Task: estimate the HSE06 ΔSCF on r²SCAN geometries result for an O atom (of a hydroxyl; neighbours Ga at 1.89 Å (which has 5 O), Ga at 1.89 Å (4 O); H at 1.001 Å; 1.0 Å from the defect) at interstitial H (charge -1; as a hydroxyl; nearest metals Ga at 2.4 Å, Ga at 2.5 Å, Ga at 2.5 Å, Ga at 2.6 Å and Zn at 2.6 Å) in gallium zinc oxide (amorphous, 5 Ga per 1 Zn) (remark: a learned potential made the glass; metals trap two of the electrons; includes a lasting rearrangement of the glass; without the cell's charged background, about 0.2 eV higher per unit of positive charge).
Answer: O 1s core-level shift (CLS) from the mean O binding energy in the pristine film 1.26 eV

Q: What does TASK give for C substituting for O, with H added, near the a-HfO2/a-In2O3 interface (6.4 Å into the a-In2O3 from interface 1) (remark: one site in one model; one charge is only metastable; includes a wider rearrangement of the stack; an unsure charge correction; the same calculation in HSE06 missed its lab check)?
A: The (+7/+5) charge transition level above the a-In2O3 VBM is 2.91 eV and the (+5/+4) charge transition level above the a-In2O3 VBM is 5.11 eV.

Q: What does r²SCAN+rVV10 give for the reaction SrI2* → Sr vacancy + SrI2(g) at a top Sr atom (originally bonded to 7 F) on SrF2 (111) (1.29 nm² surface cell) (remark: not checked against measurements; a state may be metastable)?
A: The energy required for desorption of the etch product is 6.30 eV.

Task: estimate the ωB97M-V//ωB97X-D3(BJ) (ωB97X-V for some structures) result for the gas-phase reaction MoOCl4 + Si(OCH3)(OSiH3)3 → Mo(OSi(OSiH3)3)(CH3O)Cl4 (second reactant: a molecular model of a methoxy group; surface modeled: silica).
Answer: ratio of the Eckart tunneling-corrected to the uncorrected rate constant for the highest TS at 100 °C 1, ratio of the Eckart tunneling-corrected to the uncorrected rate constant for the highest TS at 200 °C 1, ratio of the Eckart tunneling-corrected to the uncorrected rate constant for the highest TS at 300 °C 1 and ratio of the Eckart tunneling-corrected to the uncorrected rate constant for the highest TS at 400 °C 1

Q: What does RPBE//r²SCAN+rVV10 give for a neutral Te atom on As's site in clean GaAs(001)-c(4×4)β surface (1.28 nm² surface cell) (remark: r2SCAN+rVV10 missed its lab check; may include the trapping of the dopant's carrier)?
A: The segregation energy from layer 8 to the surface layer, negative if favorable is -0.51 eV, the segregation energy from the eighth atomic layer to the second atomic layer (a fourfold site next to two anions) (negative if favourable) is -0.31 eV, the segregation energy from the eighth atomic layer to the second atomic layer (a threefold site next to one anion) (negative if favourable) is -0.89 eV, the segregation energy from the eighth atomic layer to the fourth atomic layer (negative if favourable) is -0.37 eV and the ΔE_seg from layer 8 to layer 6 (negative values favour segregation) is -0.12 eV.

Task: estimate the LAK on r²SCAN geometries result for an O atom (bonded to 2 In and 1 Ga; 2.87 Å from the defect) at an O vacancy holding two H (charge 0; as two H on metals; the missing O was bonded to 2 In, 1 Ga and 1 Zn; nearest metals Zn at 1.7 Å, Ga at 2.0 Å, In at 2.8 Å, In at 2.8 Å and In at 3.2 Å) in amorphous indium gallium zinc oxide with an atomic ratio of In:Ga:Zn = 3:2:1 (remark: such values missed their lab check; a learned potential made the glass; includes a lasting rearrangement of the glass).
Answer: C_Q(¹⁷O) 3.50 MHz

Q: What does GGA-PBEsol give for rutile TiO2 with 1 Ti replaced by Ga and 1 by V in a supercell of 16 formula units (lowest-energy configuration found, relaxed to zero stress, space group Cm) (remark: not checked against measurements)?
A: The calculated energy gap is 1.6 eV.

Task: estimate the HSE result for Ga on Mg's site next to interstitial H in MgO [Fm-3m] (in its lowest form at each charge) (remark: it may have changed its form; not checked against measurements).
Answer: strain-induced change in formation energy of the defect in charge state 0, most favourable orientation, (001) biaxial strain of +2% -404 meV

Q: What does r²SCAN give for cubic GaSb [F-43m, No. 216] (constant hydrostatic P = 4 GPa, tension ∥ [100], other σij relaxed, σ and ε referenced to the state under P alone)?
A: The strain enthalpy at 27.5% tensile strain is 403.0 meV atom⁻¹, the strain enthalpy at 28.7% tensile strain is 431.1 meV atom⁻¹ and the strain enthalpy at 30% tensile strain is 457.8 meV atom⁻¹.

Task: estimate the PBEsol on HSE06 geometries result for La on Zr's site next to Ti on Zr's site in monoclinic ZrO2 [P21/c] (charge 0, spin 1/2, about C1 symmetry, nucleus: Zr with 7 O at 2.01 to 2.35 Å, 2.16 Å from the atom with the most spin) (remark: a lower, rearranged state exists; the isotropic part lacks core polarization).
Answer: anisotropic component (A∥ − A_iso)/2 of the ⁹¹Zr hyperfine tensor -0.80 MHz

Task: estimate the DD-r²SCAN result for Re at the In position in bixbyite In2O3 [Ia-3, No. 206] (6-fold O-coordinated In site, mean distance 2.18 Å, total magnetic moment 2 μB for q = +2 and 3 μB for q = +1, metastable configuration for q = +2) (remark: the host also self-traps holes; from an extrapolated curve; such barriers missed their lab check, and real ones can be far lower).
Answer: ΔEb for hole capture, q = +1 (classical, from potential energy curves along the configuration coordinate) 0.39 eV

Q: What does RPBE//r²SCAN+rVV10 give for the reaction Sn-O-H* + GaMe3 → Sn-O-GaMe2* + CH4 (next cycle's ligand exchange; following O-H* + SnCl4 → O-SnCl3* + HCl and then O-SnCl3* + H2O → O-SnCl2(OH)* + HCl and then O-SnCl2(OH)* + H2O → O-SnCl(OH)2* + HCl and then O-SnCl(OH)2* + H2O → O-Sn(OH)3* + HCl; the grafted Sn is bonded to one O and one OH of the surface) on low-cristobalite SiO2(101) carrying 4.9 single (Q³) SiOH groups per 100 Å² (1.63 nm² supercell) (remark: r2SCAN+rVV10 missed its lab check on barriers; the starting surface has a lower form)?
A: The Ea (from the adsorbed state) is 0.46 eV, the E(TS) − E(separated reactants) is 0.57 eV, the activation barrier for the reverse reaction, starting from the adsorbed products is 1.40 eV and the overall barrier for reaction and desorption, taken as the largest uphill energy difference from any earlier to any later state is 0.57 eV.

Q: What does RPBE on rescaled r²SCAN geometries give for the Ru_Mo + C_i defect complex in cubic Mo [Im-3m, No. 229] (108-atom host supercell) (remark: not checked against measurements)?
A: The binding energy Eb in the most energetically favorable arrangement identified (positive values indicate attraction) is 0.422 eV.

Task: estimate the BEEF-vdW on rescaled rev-vdW-DF2 geometries result for F adsorbed on Nb(110) (F areal density 1.6 nm⁻², minimum-energy site) (remark: the same calculation in rev-vdW-DF2 missed its lab check on pure metals).
Answer: ΔE_ads(F) referenced to HF(g) − ½ H2(g), exothermic negative -2.00 eV

Q: What does r²SCAN give for Cu_Ga at an a-type edge threading dislocation in hexagonal GaN [P6_3mc, No. 186] (Burgers vector 1/3⟨11-20⟩, line along [0001], glide plane (1-100), core structure: 5/7 ring, one defect per 10.4 Å of line) (remark: this method missed its lab check in Si)?
A: The Eb to the dislocation (Eb > 0 attractive), EF − E_VBM = 1.14 eV is 2.59 eV and the Eb to the dislocation (Eb > 0 attractive), EF − E_VBM = 1.99 eV is 1.72 eV.

Task: estimate the HSE result for an O vacancy with 2 N in place of 2 O beside it near the interface of Al2O3 on GaN(0001) (0.8 Å into the amorphous Al2O3 from interface 1, the Ga face, (0001), of GaN against Al2O3) (remark: one site in one model; its depth differs with its charge).
Answer: net spin magnetic moment in charge state -2 0.00 μB

Q: What does rev-vdW-DF2 give for an adlayer of vtms on Al/Cu-terminated η2-CuAl(001) (axes b < c < a) (1.48 nm² cell, vtms: vinyltrimethylsilane, SiC5H12) (remark: not checked against measurements; a forced packing, past saturation)?
A: The average binding energy per adsorbate at 4.1 per nm², with negative meaning bound is -0.04 eV.

Q: What does r²SCAN with a full core hole give for an O atom (neighbours Ga at 1.90 Å (which has 6 O), Ga at 2.00 Å (6 O), In at 2.14 Å (5 O)) in amorphous In-Ga-Zn oxide (In:Ga:Zn = 1:4:1) (defect-free, quenched sample 2, 1 eV broadening, energy scale calibrated to ZnO's measured peak) (remark: such values missed their lab check; a learned potential made the glass)?
A: The photon energy at which the O K-edge absorption cross section first reaches 0.25 Mb is 531.97 eV, the normalized first moment of the O K-edge XAS spectrum over 528–548 eV is 538.81 eV, the O K-edge XAS peak position (1st of 3 peaks) is 534.8 eV, the O K-edge absorption peak energy (2nd of 3 peaks) is 539.3 eV and the energy of the 3rd of 3 peaks in the O K-edge XAS spectrum is 544.8 eV.

Task: estimate the r²SCAN+rVV10//rev-vdW-DF2 result for the elementary step CH2C(OH)CHCO* + * → CH2C(O)CHCO* + H* on Rh(100) (remark: the same calculation in rev-vdW-DF2 missed its lab check).
Answer: energy barrier for the surface reaction from the adsorbed initial state 0.50 eV and ETS relative to the gas-phase reactant -3.55 eV

Task: estimate the TASK result for hydrogen interstitial near the interface between orthorhombic HfO2(100) and amorphous SiO2 (4.0 Å inside o-HfO2 from interface #2, 1 O neighbours at charge +1, 3 Hf neighbours at charge -1) (remark: one site in one model; shallow levels aren't counted).
Answer: lowest-formation-energy charge state at the VBM of orthorhombic HfO2 1 e and lowest-energy charge state with the Fermi level at the conduction-band minimum of orthorhombic HfO2 -1 e

Task: estimate the rev-vdW-DF2 with spin-orbit coupling result for a parallel bilayer of GaSe-type AlS on HfS2 in AbC BccB stacking (anion positions in capital letters, lowest plane first, strained to remove the lattice mismatch) (remark: not checked against measurements).
Answer: energy of the top of the valence band measured from the vacuum level on the upper side, at 0.30 of the distance from Γ to K -6.306 eV, VBM weight on layer 1 from the bottom 14 %, VBM weight on layer 2 from the bottom 86 %, conduction band minimum at M relative to the top vacuum level -5.356 eV, fraction of the CBM probability density in layer 1 from the bottom 100 % and fraction of the CBM probability density in layer 2 from the bottom 0.00 %

Q: What does harmonic transition-state theory on r²SCAN+rVV10//rev-vdW-DF2 give for the reaction Al(C2H5)(EtCp)* → Al(C2H5)* + (EtCp)* on Al-terminated NiAl(100) (remark: the same calculation in rev-vdW-DF2 missed its lab check on barriers; an adsorbate's ring lies on the surface, and has nearly left its metal; no saddle, as the path falls straight to the products)?
A: The log10(k1/s⁻¹), forward step, T = 200 °C is 13.0, the log10(k1/s⁻¹), forward step, T = 300 °C is 13.1 and the log10(k1/s⁻¹), forward step, T = 400 °C is 13.1.

Task: estimate the rev-vdW-DF2 result for adsorbed SiCl2OCH3 on ZrSi2(021) (axes c < a < b) with Si termination.
Answer: adsorbate Si–Cl bond length 2.07 Å

Task: estimate the r²SCAN+rVV10//rev-vdW-DF2 result for Zn–I bond cleavage in adsorbed ZnI on Cu(111), leaving Zn* and I* (remark: the same calculation in rev-vdW-DF2 missed its lab check; an adsorbate has partly split; no saddle was found on the path).
Answer: activation energy along the proposed path, from the adsorbed reactant 0.00 eV